First-principles data

K2ZnHfO4 in No. 82
functional: r2SCAN
n(K 3p) per atom summed over filled states: 6.0
DOS-weighted average of E − E_VBM over occupied K 3p states: -12.22 eV
n(Zn 3d) per atom summed over filled states: 10
DOS-weighted average of E − E_VBM over occupied Zn 3d states: -3.98 eV
n(Hf 5d) per atom summed over filled states: 1.9
DOS-weighted average of E − E_VBM over occupied Hf 5d states: -2.18 eV

AsTe in No. 139
functional: r²SCAN+rVV10
n(Te 5p) per atom summed over filled states: 3.9
EF-referenced center of mass of the occupied Te 5p partial DOS: -3.57 eV

Ag2FeAlO4 in No. 164
functional: r²SCAN+U
electron effective mass m*: 0.86 mₑ

K4Ge2O[B4O8(OH)]2 in No. 15
functional: r²SCAN shifted to the HSE06 gap
absorption threshold for vertical transitions at α = 1 μm⁻¹: 6.56 eV
calculated onset energy in excess of the band gap Eg: 0.32 eV
absorption threshold for vertical transitions at α = 10 μm⁻¹: 7.73 eV
direct absorption coefficient at 589 nm: 0.00 per μm
theoretical maximum power conversion efficiency of a 0.5 μm thick solar cell from direct absorption: 0.0 %